DFT results

gas-phase reaction TaF5 → TaF4 + F
functional: a collision-limit estimate on PBE0-D3(BJ)
remark: not checked against measurements
log10 k_∞ (s⁻¹), upper bound, 200 °C: -44.6
log10 k_∞ (s⁻¹), upper bound, 300 °C: -33.7
log10 k_∞ (s⁻¹), upper bound, 400 °C: -26.0

dizirconium silicide (I4/mcm), silicon vacancy defect (VSi)
functional: r2SCAN + dilute-defect thermodynamics
remark: this method missed its lab check on diffusion in compounds; uses lower magnetic states in which it wasn't relaxed
effective formation energy at 300 °C in the stoichiometric crystal: 2.51 eV
effective defect formation energy E_f,eff from the local Arrhenius slope of concentration at 300 °C, off-stoichiometric with 0.2 at.% excess Si: 4.19 eV
effective defect formation energy E_f,eff from the local Arrhenius slope of concentration at 300 °C, off-stoichiometric with 0.2 at.% excess Zr: 0.20 eV

HNEt2 adsorbed on Si(100)-(2×1), with one Cl on each dimer atom, coverage 0.85 per nm², intact
functional: r2SCAN+rVV10
Bader net charge on the adsorbed molecule or its fragments: 0.02 e
vacuum level shift upon adsorption: -0.33 eV

bare (0001)-oriented ruthenium surface, Cl atom (in Cl3OW; bonded to W, and to Ru of the surface) of reacted WOCl4 (split into Cl3OW (on Ru) and Cl (on Ru)), surface coverage 0.99 nm⁻²
functional: PBEsol ΔSCF on r2SCAN+rVV10 geometries
remark: not checked against measurements; other products may be lower
Cl 2p3/2 core-level shift (CLS) from Cl bound to W in gas-phase WOCl4 after conversion to the vacuum scale by adding the adsorbate-free surface's work function: -1.68 eV

O at the (210)[001] Σ5 STGB of bcc Mo, interstitial solute, N/A = 1.13 nm⁻²
functional: PBEsol + Landauer transport
remark: the same calculation in r2SCAN missed its lab check on pure metals' clean boundaries; may not be converged
RA_doped − RA_clean: -0.028 fΩ m²
resistance–area product (RA): 0.880 fΩ m²
mean reflection coefficient for electrons: 52.4 %
areal Landauer conductance: 0.5957 ×10¹⁵ S/m²

surface reaction CF2O_ads → CF2_ads + O_ads on single-crystal W(110)
functional: rev-vdW-DF2
d_TS(O-C), breaking bond: 1.69 Å
rigid-slab imaginary frequency at the first-order saddle point, given as a positive number: 359 cm⁻¹
net Bader charge of the adsorbate at the transition state: -1.26 e
ZPE(TS) − ZPE(reactant state): -0.02 eV

aqueous reaction HF + H16O2Si10 (SMILES O[Si]1(O)[SiH]2[SiH2][SiH]3[SiH2][SiH]([SiH2]2)[SiH2][SiH]1[SiH2]3) → H17FO2Si10 (SMILES O[Si](O)(F)[SiH]1[SiH2][SiH]2[SiH2][SiH2][SiH2][SiH]([SiH2]2)[SiH2]1), 1 mol dm⁻³ in pure water, undissociated forms, no explicit solvent
functional: LC-ωPBE-D3(BJ)/SMD//B3LYP-D4
remark: checked against only a few measurements; the continuum hydrates HF too weakly
change in Gibbs energy on reaction at 25 °C: -92.9 kJ mol⁻¹

gas-phase ion-pair dissociation e⁻ + LaCl3(AsH3) → LaCl2(AsH3)⁺ + Cl⁻ + e⁻
functional: B2GP-PLYP-D3(BJ)//ωB97X-D3(BJ)
remark: not checked against measurements
thermochemical threshold at 0 K: 7.33 eV

one Co atom on a free-standing trigonal-prismatic (1H) WSe2 monolayer missing two adjacent Se atoms from its upper face, initial adsorption site, atom arriving from below
functional: r2SCAN+rVV10
net atomic charge of Co from Bader analysis: 0.50 e
Hirshfeld spin moment of Co: 1.72 μ_B
total spin magnetic moment: 1 μ_B
nearest-neighbour Co–Se distance: 2.27 Å
nearest-neighbour Co–W distance: 2.65 Å

monoclinic hafnium dioxide (P21/c), arsenic substitutional on oxygen (AsO), 3-fold Hf-coordinated O site, mean distance 2.08 Å, total magnetic moment 1 μB for q = +2 and 0 μB for q = +1, metastable configuration for q = +1
functional: DD-r2SCAN
remark: it has rearranged away from the named sites; one charge is never the lowest (negative U); such values missed their lab check
Franck–Condon shift d_FC in charge state +2, from the geometry of charge state +1: 0.94 eV
Huang-Rhys parameter for charge state +2, from the relaxed geometry of charge state +1: 23
effective harmonic phonon energy of the q = +2 potential energy curve in the +2/+1 configuration coordinate diagram: 33 meV
Franck–Condon shift d_FC in charge state +1, from the geometry of charge state +2: 0.96 eV
Huang-Rhys parameter for charge state +1, from the relaxed geometry of charge state +2: 24
effective harmonic phonon energy of the q = +1 potential energy curve in the +2/+1 configuration coordinate diagram: 34 meV

Al3Hf (I4/mmm), Al–vacancy pair on the Hf sublattice, D0_22 structure
functional: PBEsol
remark: the same calculation in r2SCAN missed its lab check on diffusion in compounds; its lowest form is 2 × Hf vacancy plus Al interstitial
effective defect formation energy in the stoichiometric compound at 300 °C: 3.58 eV

unsupported (011) nanosheet comprising 8 cationic layers of m-Hf0.5Zr0.5O2 (P21/c), Hf and Zr occupying alternate planes, 2×1 surface unit cell, adsorbate-free
functional: PBEsol on r2SCAN+rVV10 geometries
remark: not checked against measurements
surface formation energy (mean of both faces): 1.56 J m-2
relative energy ΔE referenced to monoclinic P21/c bulk: 457.1 meV per cation
magnitude of the vacuum potential step across the slab: 0.00 eV

reaction SiCH3* → CH3* + Si* on Co/Si-terminated CoSi(100) precovered with 7.7 O per nm², periodic surface cell of 1.17 square nanometres
functional: harmonic transition-state theory on RPBE//rev-vdW-DF2
remark: the surface itself rearranges; the layer rearranges into a lower form than its reference; the layer has a lower arrangement that the search missed; counts from the reactant's rearranged layer
log10 of the rate constant of the forward reaction in s⁻¹ at 200 °C: -4.6
log10 of the rate constant of the forward reaction in s⁻¹ at 300 °C: -1.6
log10 of the rate constant of the forward reaction in s⁻¹ at 400 °C: 0.4
base-10 logarithm of the per-site reverse rate constant in s⁻¹ at 300 °C and unit coverages: 3.0

carborundum (P63mc), Ga substituting for Si at the 30° Si-core basal Shockley partial, 4H polytype, Burgers vector 1/3⟨1-100⟩, line along ⟨11-20⟩, glide plane (0001), core structure: glide set, with its core atoms paired along the line, one defect per 12.3 Å of line
functional: HSE06 on r2SCAN geometries
remark: the same calculation in r2SCAN missed its lab check in Si
dislocation binding energy of the defect with charge -1, positive if attractive: 0.32 eV

GaEt3 adsorbed on bare β-Ga2O3(010), molecular adsorption, coverage 0.73 nm⁻²
functional: rev-vdW-DF2//r2SCAN+rVV10
remark: not checked against measurements; the surface is metastable, as it has a lower form; at best metastable, as a reacted form is lower in r2SCAN+rVV10
E_ad (negative values indicate attraction to the surface): -1.72 eV

amorphous oxide with a metal composition of In:Ga:Zn = 1:1:2, O atom (bonded to 1 Ga and 3 Zn at 1.82 to 2.22 Å), defect-free, melt-quenched sample 4
functional: HSE06 on r2SCAN geometries
remark: such values missed their lab check; a learned potential made the glass
C_Q(¹⁷O): -2.78 MHz